First-principles data

At the PBE level, a neutral Al vacancy (11-fold site) in Sr5Al9 (R-3m) (28-atom cell) shows a density of states within about 0.4 eV of the Fermi level of 0.486 states/eV per atom.
According to PBEsol, a palladium-on-silver substitution (Pd(Ag)) in Bi2AgIrLu2 (No. 160) (1 in 4) has a density of states within about 0.4 eV of the Fermi level of 0.177 states/eV per atom.